At the PBEsol level, rhombohedral GaIn3Sc3N7 (R3m) (-0.5% biaxial strain in the (0001) plane) shows an energy difference ΔE with respect to the unstrained lattice of 0.817 meV/atom and an average of the two in-plane principal stresses (tension taken as positive) of -2.294 GPa.